Computed values

LAK on r2SCAN+rVV10 geometries gives Si-doped 2H-MoS$_{2}$ (P63/mmc) with 2.08% of S sites substituted (7.7×10²⁰ cm⁻³) (bulk layered material, ordered neutral dopants, lattice constants fixed at pristine r2SCAN+rVV10 values, SOC neglected) (remark: not checked against measurements) a band velocity relative to the undoped band's (corrected for the array's band folding, valence band, at the level that one hole per dopant would reach) of 0.74, a spectral weight kept by the unfolded band (valence band, at the level that one hole per dopant would reach) of 67 %, a share of the band on Si (valence band, at the level that one hole per dopant would reach) of 3.7 % and a share of the band on the replaced atom before doping (valence band, at the level that one hole per dopant would reach) of 0.6 %.

HSE06 on r2SCAN geometries predicts that InAlP$_{2}$ (space group P-4m2) with 12.5% of the In atoms replaced by Be (1.4×10²¹ cm⁻³) (long-range-ordered alloy, regularly spaced neutral dopants, constrained to the pristine r2SCAN cell, no SO coupling) (remark: not checked against measurements) has a band velocity relative to the undoped band's (corrected for the array's band folding, at the Fermi surface) of 1.02, a spectral weight kept by the unfolded band (at the Fermi surface) of 96 %, a share of the band on Be (at the Fermi surface) of 1.4 % and a share of the band on the replaced atom before doping (at the Fermi surface) of 2.2 %.

r2SCAN on r2SCAN+rVV10 geometries predicts that Br-doped 2H-MoTe$_{2}$ (P63/mmc) with 1.56% of Te sites substituted (4.1×10²⁰ cm⁻³) (bulk layered material, dopants in the neutral charge state, periodically repeated, pristine-host r2SCAN+rVV10 cell, 3m point symmetry at the dopant site, without SOC) (remark: not checked against measurements; another form is close in energy, and other methods may prefer it) has a band velocity relative to the undoped band's (corrected for the array's band folding, at the Fermi surface) of 0.94, a spectral weight kept by the unfolded band (at the Fermi surface) of 89 %, a share of the band on Br (at the Fermi surface) of 1.2 % and a share of the band on the replaced atom before doping (at the Fermi surface) of 0.4 %.

HSE06 on r2SCAN geometries predicts that α-phase Ga$_{2}$O$_{3}$ (space group R-3c) with 6.25% of the Ga atoms replaced by Mo (2.6×10²¹ cm⁻³) (periodic neutral impurities, r2SCAN lattice of the undoped host, spin-orbit coupling neglected) (remark: not checked against measurements) has a band velocity relative to the undoped band's (corrected for the array's band folding, conduction band, at the level that one electron per dopant would reach) of 0.90, a spectral weight kept by the unfolded band (conduction band, at the level that one electron per dopant would reach) of 84 %, a share of the band on Mo (conduction band, at the level that one electron per dopant would reach) of 8.6 % and a share of the band on the replaced atom before doping (conduction band, at the level that one electron per dopant would reach) of 3.2 %.

TASK on r2SCAN geometries gives beryllium-doped InAlP$_{2}$ (P-4m2) containing 3.4×10²⁰ cm⁻³ of substitutional Be_In (3.12% of that sublattice) (long-range-ordered alloy, regularly spaced neutral dopants, constrained to the pristine r2SCAN cell, no SO coupling) (remark: not checked against measurements) a band velocity relative to the undoped band's (corrected for the array's band folding, at the Fermi surface) of 0.99, a spectral weight kept by the unfolded band (at the Fermi surface) of 97 %, a share of the band on Be (at the Fermi surface) of 0.4 % and a share of the band on the replaced atom before doping (at the Fermi surface) of 0.5 %.

HSE06 on r2SCAN geometries predicts that ZnO (P63mc) with As on 6.25% of the Zn sites (2.6×10²¹ cm⁻³) (periodic array of neutral dopants, at the undoped r2SCAN lattice, site symmetry m, no spin-orbit coupling) (remark: not checked against measurements; the mass is rough, as the band is strongly mixed) has a band velocity relative to the undoped band's (corrected for the array's band folding, at the Fermi surface) of 0.88.

DFT (r2SCAN) gives AlN (P63mc) at a doping level of 1.3×10²¹ cm⁻³ (2.78% substitution of Al by B) (periodic neutral impurities, r2SCAN lattice of the undoped host, spin-orbit coupling neglected) (remark: not checked against measurements) a band velocity relative to the undoped band's (corrected for the array's band folding, conduction band, at the level that one electron per dopant would reach) of 0.90, a spectral weight kept by the unfolded band (conduction band, at the level that one electron per dopant would reach) of 82 %, a share of the band on B (conduction band, at the level that one electron per dopant would reach) of 5.2 % and a share of the band on the replaced atom before doping (conduction band, at the level that one electron per dopant would reach) of 1.8 %.

DFT (r2SCAN) gives cubic BN (F-43m) doped with Sn on 6.25% of the B sites (5.3×10²¹ cm⁻³) (periodic neutral impurities, r2SCAN lattice of the undoped host, spin-orbit coupling neglected) (remark: not checked against measurements) a band velocity relative to the undoped band's (corrected for the array's band folding, at the Fermi surface) of 0.82, a spectral weight kept by the unfolded band (at the Fermi surface) of 71 %, a share of the band on Sn (at the Fermi surface) of 18 % and a share of the band on the replaced atom before doping (at the Fermi surface) of 4.1 %.

DFT (r2SCAN) predicts that Tl-doped 4H-SiC (P6₃mc, 1.3×10²¹ cm⁻³, 2.78% of C sites substituted) (periodically repeated neutral dopants, h site coordinated by 4 Si, r2SCAN lattice constants of the pristine host, site symmetry 3m, no SOC) (remark: not checked against measurements; another form is close in energy, and other methods may prefer it) has a band velocity relative to the undoped band's (corrected for the array's band folding, valence band, at the level that one hole per dopant would reach) of 0.91, a spectral weight kept by the unfolded band (valence band, at the level that one hole per dopant would reach) of 76 %, a share of the band on Tl (valence band, at the level that one hole per dopant would reach) of 0.4 % and a share of the band on the replaced atom before doping (valence band, at the level that one hole per dopant would reach) of 2.1 %.

TASK on r2SCAN geometries predicts that rutile-phase GeO$_{2}$ (space group P42/mnm) with 4.17% of the Ge atoms replaced by W (1.5×10²¹ cm⁻³) (neutral dopant array, unrelaxed cell (undoped r2SCAN lattice), site symmetry mmm, SOC off) (remark: not checked against measurements; another form is close in energy, and other methods may prefer it) has a band velocity relative to the undoped band's (corrected for the array's band folding, conduction band, at the level that one electron per dopant would reach) of 0.92, a spectral weight kept by the unfolded band (conduction band, at the level that one electron per dopant would reach) of 91 %, a share of the band on W (conduction band, at the level that one electron per dopant would reach) of 2.5 % and a share of the band on the replaced atom before doping (conduction band, at the level that one electron per dopant would reach) of 2.4 %.

LAK on r2SCAN+rVV10 geometries gives I-doped 2H-WS$_{2}$ (P63/mmc) with 2.08% of S sites substituted (7.7×10²⁰ cm⁻³) (bulk layered material, ordered neutral dopants, lattice constants fixed at pristine r2SCAN+rVV10 values, SOC neglected) (remark: not checked against measurements; its carriers are neither clearly free nor bound) a band velocity relative to the undoped band's (corrected for the array's band folding, conduction band, at the level that one electron per dopant would reach) of 0.98, a spectral weight kept by the unfolded band (conduction band, at the level that one electron per dopant would reach) of 88 %, a share of the band on I (conduction band, at the level that one electron per dopant would reach) of 1.8 % and a share of the band on the replaced atom before doping (conduction band, at the level that one electron per dopant would reach) of 0.5 %.

DFT (r2SCAN) gives MgZnO$_{2}$ (Pmc2₁) with Ga replacing 3.12% of the Mg atoms, a dopant density of 6.6×10²⁰ cm⁻³ (long-range-ordered alloy, regularly spaced neutral dopants, constrained to the pristine r2SCAN cell, no SO coupling) (remark: not checked against measurements) a band velocity relative to the undoped band's (corrected for the array's band folding, at the Fermi surface) of 0.99, a spectral weight kept by the unfolded band (at the Fermi surface) of 95 %, a share of the band on Ga (at the Fermi surface) of 2.8 % and a share of the band on the replaced atom before doping (at the Fermi surface) of 0.3 %.